{"compound": "baddeleyite (zirconium oxide)", "system": "Si–Si defect pair (Si_{Zr}–Si_{Zr}), charge +1, spin 1/2, about C1 symmetry, nucleus: Zr with 7 O at 2.05 to 2.26 Å, 2.21 Å from the atom with the most spin", "method": "HSE06", "remark": "the isotropic part is numerically unsure by about 3 MHz; the isotropic part lacks core polarization", "⁹¹Zr principal hyperfine coupling constant of smallest magnitude [MHz]": 10.1, "⁹¹Zr principal hyperfine coupling constant of intermediate magnitude [MHz]": 10.6, "A(⁹¹Zr) principal value (largest in magnitude) [MHz]": 12.5}
{"compound": "hafnium zirconate", "space_group": "#7", "system": "Sr–vacancy defect pair (Sr_{Hf}–V_{O}), polar orthorhombic phase, Hf and Zr in alternate (001) planes, charge -1, spin 1/2, on the O site with 2 Hf and 1 Zr at a mean 2.11 Å, about C1 symmetry, nucleus: Zr with 6 O at 2.03 to 2.24 Å, with the most spin", "method": "HSE06", "remark": "the isotropic part is numerically unsure by about 3 MHz; the isotropic part lacks core polarization", "⁹¹Zr principal hyperfine coupling constant of smallest magnitude [MHz]": -88.6, "⁹¹Zr principal hyperfine coupling constant of intermediate magnitude [MHz]": -94.9, "A(⁹¹Zr) principal value (largest in magnitude) [MHz]": -136}